First-principles data

| crystal | symmetry | theory | ΔH_mix relative to TiO₂ (I41/amd) and GeO₂ (I41/amd) [meV/atom] |
|---|---|---|---|
| tetragonal TiGeO₄ | I4̄m2, no. 119 | DFT (LDA) | 12.73 |